DFT results

Calculations on Th6IrCl15 (Im-3m) with r2SCAN+rVV10 shifted to the HSE06 gap yield an absorption coefficient at 589 nm from direct transitions of 12 per μm and a theoretical maximum power conversion efficiency of a 0.5 μm thick solar cell from direct absorption of 22.4 %.

Calculations on cubic Na3AuO (Pm-3m) with r2SCAN shifted to the HSE06 gap yield an absorption coefficient at 589 nm from direct transitions of 6.1 per μm and a theoretical maximum power conversion efficiency of a 0.5 μm thick solar cell from direct absorption of 26.4 %.

Calculations on cubic DyNiBi (F-43m) with r2SCAN shifted to the HSE06 gap yield an absorption coefficient at 589 nm from direct transitions of 51 per μm and a theoretical maximum power conversion efficiency of a 0.5 μm thick solar cell from direct absorption of 2.9 %.

With r2SCAN shifted to the HSE06 gap, we obtain for cubic NaAmIrH6 (F-43m) an absorption coefficient at 589 nm from direct transitions of 19 per μm and a theoretical maximum power conversion efficiency of a 0.5 μm thick solar cell from direct absorption of 32.8 %.

With r2SCAN shifted to the HSE06 gap, we obtain for cubic RbPd2H (Fd-3m) an absorption coefficient at 589 nm from direct transitions of 5.3 per μm and a theoretical maximum power conversion efficiency of a 0.5 μm thick solar cell from direct absorption of 19.8 %.

Calculations on cubic Pb2EuAl3O8 (Pn-3m) with r2SCAN shifted to the HSE06 gap yield an absorption coefficient at 589 nm from direct transitions of 0.00 per μm and a theoretical maximum power conversion efficiency of a 0.5 μm thick solar cell from direct absorption of 6.4 %.

Calculations on Fr2TlAlH6 (Fm-3m) with r2SCAN shifted to the HSE06 gap+SOC yield an absorption coefficient at 589 nm from direct transitions of 0.00 per μm and a theoretical maximum power conversion efficiency of a 0.5 μm thick solar cell from direct absorption of 14.5 %.

With r2SCAN shifted to the HSE06 gap+SOC, we obtain for cubic Bi5CuS8 (F-43m) an absorption coefficient at 589 nm from direct transitions of 33 per μm and a theoretical maximum power conversion efficiency of a 0.5 μm thick solar cell from direct absorption of 26.0 %.

With r2SCAN+rVV10 shifted to the HSE06 gap, we obtain for cubic (NH4)2NbCl6 (Fm-3m) an absorption coefficient at 589 nm from direct transitions of 0.026 per μm and a theoretical maximum power conversion efficiency of a 0.5 μm thick solar cell from direct absorption of 9.9 %.

With r2SCAN+U shifted to the HSE06 gap, we obtain for cubic Cu3ZnMn4O12 (Im-3) an absorption coefficient at 589 nm from direct transitions of 1.5 per μm and a theoretical maximum power conversion efficiency of a 0.5 μm thick solar cell from direct absorption of 12.4 %.

Calculations on cubic Fe4O4(AsO4)3 (P-43m) with r2SCAN+U shifted to the HSE06 gap yield an absorption coefficient at 589 nm from direct transitions of 1.3 per μm and a theoretical maximum power conversion efficiency of a 0.5 μm thick solar cell from direct absorption of 21.1 %.

Calculations on cubic BiIrSe (P213) with r2SCAN shifted to the HSE06 gap yield an absorption coefficient at 589 nm from direct transitions of 34 per μm and a theoretical maximum power conversion efficiency of a 0.5 μm thick solar cell from direct absorption of 20.3 %.

Calculations on Ba4CrSn3O12 (Im-3m) with r2SCAN+U shifted to the HSE06 gap yield an absorption coefficient at 589 nm from direct transitions of 0.00 per μm and a theoretical maximum power conversion efficiency of a 0.5 μm thick solar cell from direct absorption of 8.0 %.

Calculations on cubic Rb4U3SnS12 (Im-3m) with r2SCAN shifted to the HSE06 gap+SOC yield an absorption coefficient at 589 nm from direct transitions of 33 per μm and a theoretical maximum power conversion efficiency of a 0.5 μm thick solar cell from direct absorption of 22.5 %.

With r2SCAN+rVV10 shifted to the HSE06 gap, we obtain for cubic Fr2AgAlI6 (Fm-3m) an absorption coefficient at 589 nm from direct transitions of 4.3 per μm and a theoretical maximum power conversion efficiency of a 0.5 μm thick solar cell from direct absorption of 18.1 %.

With r2SCAN+U+rVV10 shifted to the HSE06 gap, we obtain for cubic Cs2WBr6 (Fm-3m) an absorption coefficient at 589 nm from direct transitions of 4.3 per μm and a theoretical maximum power conversion efficiency of a 0.5 μm thick solar cell from direct absorption of 19.7 %.

With r2SCAN shifted to the HSE06 gap, we obtain for cubic EuMgNiH4 (P213) an absorption coefficient at 589 nm from direct transitions of 0.00 per μm and a theoretical maximum power conversion efficiency of a 0.5 μm thick solar cell from direct absorption of 12.8 %.

With r2SCAN+rVV10 shifted to the HSE06 gap, we obtain for cubic RbBaHgBi (F-43m) an absorption coefficient at 589 nm from direct transitions of 85 per μm and a theoretical maximum power conversion efficiency of a 0.5 μm thick solar cell from direct absorption of 21.3 %.

Calculations on Cs2NaZrCl6 (Fm-3m) with r2SCAN+rVV10 shifted to the HSE06 gap yield an absorption coefficient at 589 nm from direct transitions of 0.00 per μm and a theoretical maximum power conversion efficiency of a 0.5 μm thick solar cell from direct absorption of 6.9 %.

Calculations on cubic MnCr2Se2S2 (F-43m) with r2SCAN shifted to the HSE06 gap yield an absorption coefficient at 589 nm from direct transitions of 3.7 per μm and a theoretical maximum power conversion efficiency of a 0.5 μm thick solar cell from direct absorption of 14.9 %.

With r2SCAN shifted to the HSE06 gap, we obtain for NbFeOsAl (F-43m) an absorption coefficient at 589 nm from direct transitions of 29 per μm and a theoretical maximum power conversion efficiency of a 0.5 μm thick solar cell from direct absorption of 26.2 %.

With r2SCAN shifted to the HSE06 gap, we obtain for cubic Eu3Sb5O12 (I-43m) an absorption coefficient at 589 nm from direct transitions of 0.00 per μm and a theoretical maximum power conversion efficiency of a 0.5 μm thick solar cell from direct absorption of 16.0 %.

Calculations on cubic Dy3Cu3Sb4 (I-43d) with r2SCAN shifted to the HSE06 gap yield an absorption coefficient at 589 nm from direct transitions of 57 per μm and a theoretical maximum power conversion efficiency of a 0.5 μm thick solar cell from direct absorption of 16.9 %.

Calculations on cubic HgGa2O4 (Fd-3m) with r2SCAN shifted to the HSE06 gap yield an absorption coefficient at 589 nm from direct transitions of 0.00 per μm and a theoretical maximum power conversion efficiency of a 0.5 μm thick solar cell from direct absorption of 17.9 %.

With r2SCAN+rVV10 shifted to the HSE06 gap, we obtain for cubic Rb3TaTe4 (I-43m) an absorption coefficient at 589 nm from direct transitions of 4.2 per μm and a theoretical maximum power conversion efficiency of a 0.5 μm thick solar cell from direct absorption of 22.2 %.

Calculations on cubic HfAuGa (F-43m) with r2SCAN shifted to the HSE06 gap yield an absorption coefficient at 589 nm from direct transitions of 29 per μm and a theoretical maximum power conversion efficiency of a 0.5 μm thick solar cell from direct absorption of 17.1 %.

With r2SCAN shifted to the HSE06 gap, we obtain for cubic Rb2LiInH6 (Fm-3m) an absorption coefficient at 589 nm from direct transitions of 0.00 per μm and a theoretical maximum power conversion efficiency of a 0.5 μm thick solar cell from direct absorption of 0.2 %.

With r2SCAN+rVV10 shifted to the HSE06 gap, we obtain for galena (PbS) (Fm-3m) an absorption coefficient at 589 nm from direct transitions of 12 per μm and a theoretical maximum power conversion efficiency of a 0.5 μm thick solar cell from direct absorption of 23.3 %.

With r2SCAN shifted to the HSE06 gap, we obtain for cubic Nd2Pd2O7 (Fd-3m) an absorption coefficient at 589 nm from direct transitions of 0.00 per μm and a theoretical maximum power conversion efficiency of a 0.5 μm thick solar cell from direct absorption of 5.1 %.

With r2SCAN shifted to the HSE06 gap, we obtain for cubic Ba2MgRhO6 (Fm-3m) an absorption coefficient at 589 nm from direct transitions of 39 per μm and a theoretical maximum power conversion efficiency of a 0.5 μm thick solar cell from direct absorption of 22.3 %.

Calculations on cubic Na10CaSi12 (I-43m) with r2SCAN shifted to the HSE06 gap yield an absorption coefficient at 589 nm from direct transitions of 21 per μm and a theoretical maximum power conversion efficiency of a 0.5 μm thick solar cell from direct absorption of 27.7 %.

With r2SCAN shifted to the HSE06 gap, we obtain for Ba2CrTaS6 (Fm-3m) an absorption coefficient at 589 nm from direct transitions of 20 per μm and a theoretical maximum power conversion efficiency of a 0.5 μm thick solar cell from direct absorption of 23.6 %.